A N–vacancy defect pair (NS–VS) in molybdenite (MoS$_2$) (P6$_3$/mmc) (2H polytype, at the measured lattice, charge +1, C3v symmetry, local vibrational mode: the highest of 2, 2-fold degenerate) was studied in RPBE (remark: the structure may be metastable in r2SCAN), where its harmonic wavenumber equals 686 cm-1. Within GGA-PBEsol, the band of the antisymmetric deformation of CH3 bonded to Si (18 modes per cell) on CH$_3$/Si(111) at 1 ML coverage (one CH$_3$ atop each surface Si) (1.2 nm² cell) is found to have a harmonic wavenumber (intensity-weighted mean) of 1375 cm-1. The band of the symmetric Si-C stretch of CH3 bonded to Si (mixed with the wag of NH2 bonded to Al; one mode per cell) at the reacting site after the step N-H* + SiMe3(NMe2) → N-SiMe3* + HNMe2 on AlN(10$\bar{1}$0) with 1 ML NH$_2$ atop surface Al and 1 ML H atop surface N (one per site) (0.9 nm² cell) was studied in r2SCAN+rVV10 (remark: the product may have lower forms; less sure, as it couples to atoms that were held), where its harmonic wavenumber equals 638 cm-1. Within rev-vdW-DF2, the band of the rock of CH3 bonded to Si (mixed with the antisymmetric Si-C stretch of CH3 bonded to Si; the 2nd highest in wavenumber of 3 such; 2 modes per cell) at the reacting site after the step O-H* + SiMe3(NMe2) → O-SiMe3* + HNMe2 on dried amorphous SiO$_2$ with strained, exposed Si sites and 1.4 free OH/nm² (1.5 nm² cell) (remark: such values missed their lab check in r2SCAN+rVV10; one small patch, and a learned potential made the glass; the product may have lower forms) is found to have a harmonic wavenumber (intensity-weighted mean) of 748 cm-1. Within GGA-PBEsol, the band of the bend of NH bonded to two Si (the 2nd highest in wavenumber of 4 such; one mode per cell) at the reacting site after the step N-HfCl3* + NH3 → N-HfCl2(NH2)* + HCl (earlier: HfCl4 binds at N-H and loses Cl as HCl) on β-Si$_3$N$_4$(0001) with 6.0 NH$_2$/nm² and 6.0 NH/nm² (1.5 nm² cell) (remark: such values missed their lab check in r2SCAN+rVV10; the product may have lower forms) is found to have a harmonic wavenumber of 1106 cm-1. Within GGA-PBEsol, the band of the symmetric W-F stretch of F bonded to W (mixed with the bend of OH bonded to two Hf; one mode per cell) at the reacting site after the step O-H* + WF6 → O-WF5* + HF on hydroxyl-terminated monoclinic HfO$_2$($\bar{1}$11) with 2.3 terminal and 2.3 bridged OH per nm² (1.3 nm² cell) (remark: such values missed their lab check in r2SCAN+rVV10; the product may have lower forms) is found to have a harmonic wavenumber of 700 cm-1. An Al–F defect pair (Al$_{\mathrm{Si}}$–F$_{\mathrm{i}}$) in 4H-CSi (P6$_3$mc) (4H polytype, charge 0, Cs symmetry, local vibrational mode: the 3rd highest of 4, mostly of atoms other than the defect's F and Al, in a phonon gap) was studied in RPBE at r2SCAN's lattice (remark: its lab check passed, but had no case like this), where its harmonic wavenumber equals 697 cm-1. Within r²SCAN, a Cl–H defect pair (Cl$_{\mathrm{O}}$–H$_{\mathrm{i}}$) in corundum (Al$_2$O$_3$) (charge +2, C1 symmetry, local vibrational mode: the 2nd highest of 3, a bend or wag of H across its bond to O) is found to have a harmonic wavenumber of 1264 cm-1, a harmonic wavenumber (D in place of the defect's H) of 934 cm-1 and a harmonic wavenumber (¹⁸O in place of ¹⁶O at an O 0.99 Å from the defect's H) of 1262 cm-1. Within HSE06 at r2SCAN's lattice, a Si–H defect pair (Si$_{\mathrm{Zr}}$–H$_{\mathrm{i}}$) in baddeleyite (O$_2$Zr) (charge +1, C1 symmetry, local vibrational mode: the highest of 6, mainly a stretch of O-H) (remark: rough, as the stretch pulls hard on its neighbours) is found to have a harmonic wavenumber of 3362 cm-1. Within PBEsol at r2SCAN's lattice, a vacancy–H defect pair (V$_{\mathrm{Ga}}$–H$_{\mathrm{i}}$) in wurtzite GaN (P6$_3$mc) (charge -2, Cs symmetry, local vibrational mode: the 2nd highest of 4, a bend or wag of H across its bond to N) is found to have a harmonic wavenumber of 1004 cm-1. Within ωB97X-D3(BJ), gaseous SeO(OH) (name: hydroxooxoselenium) is found to have a harmonic wavenumber (mode 1 of 6 in ascending order) of 200 cm-1, a harmonic wavenumber (mode 2 of 6 in ascending order) of 302 cm-1, a harmonic wavenumber (mode 3 of 6 in ascending order) of 696 cm-1, a harmonic wavenumber (mode 4 of 6 in ascending order) of 986 cm-1, a harmonic wavenumber (mode 5 of 6 in ascending order) of 1053 cm-1 and a harmonic wavenumber (mode 6 of 6 in ascending order) of 3798 cm-1. Within RPBE at r2SCAN's lattice, an O–O defect pair (O$_{\mathrm{i}}$–O$_{\mathrm{i}}$) in β-Ga$_2$O$_3$ (charge -2, Ci symmetry, local vibrational mode: the only one, mainly a stretch of O-O) (remark: its lab check passed, but had no case like this) is found to have a harmonic wavenumber of 983 cm-1.